First-principles data

compound	space group	functional	average interband contribution to Im(ε) in the 800–2500 nm range
tantalum	P63/mmc, hexagonal	r2SCAN meta-GGA	43